GdCaLiS<sub>3</sub> in C2/m, monoclinic by r²SCAN shifted to the HSE06 gap → refractive index at long wavelengths 2.32, electronic permittivity 5.37, refractive index at 589 nm 2.45, birefringence at long wavelengths 0.043, birefringence at 589 nm 0.054, onset of direct absorption at 1 per μm 2.87 eV
PbRb<sub>2</sub>CsBr<sub>5</sub> in Immm, orthorhombic by r²SCAN+rVV10 → electrons per atom (filled shells, Pb 6p) 1.5, electrons per atom (filled shells, Br 4p) 5.6, band centre from the valence band top (filled shells, Br 4p) -1.84 eV